Calculated properties

## tetragonal ordered Ba0.5Sr0.5CoO2 (I-4)
r²SCAN+U results
calculated band gap: 2.58 eV

## rhombohedral TaGaO3 (R3m)
r²SCAN results
calculated band gap: 1.59 eV

## orthorhombic Ba3GeCl2 (Pnma)
HSEsol results
calculated band gap: 0.43 eV

## LaScSiO5 (C2/c)
PBE results
calculated band gap: 4.50 eV

## monoclinic Lu3O4Cl (Cm)
HSE06 results
calculated band gap: 5.34 eV

## rhombohedral GeSbI2 (R-3m)
HSE06 results
calculated band gap: 0.25 eV

## zircon-type yttrium orthophosphate
r²SCAN results
calculated band gap: 6.58 eV
lab value: band gap = 8.1 eV

## rhombohedral ordered NaBr0.5Cl1.5 (R-3m)
HSE06 results
calculated band gap: 3.30 eV

## hexagonal HgBaOTe (P63mc)
HSEsol results
calculated band gap: 1.51 eV

## monoclinic BiRbP2S6 (P21)
HSE06 with spin-orbit coupling results
calculated band gap: 2.40 eV

## rhombohedral K3P7 (R3m)
DD-RSH-CAM results
calculated band gap: 3.74 eV

## monoclinic ZrICl (C2/m)
HSE06 results
calculated band gap: 1.06 eV

## double perovskite NbSmSr2O6
GW (G0W0@r²SCAN) results
remark: 4f levels left out
calculated band gap: 5.33 eV

## orthorhombic Pt2HgCs2Se4 (Fmmm)
HSEsol results
calculated band gap: 1.14 eV

## Mn2Fe6O11 (P1)
r²SCAN results
calculated band gap: 0.00 eV

## monoclinic CdY2O2Cl4 (P21/m)
HSE06 results
calculated band gap: 5.36 eV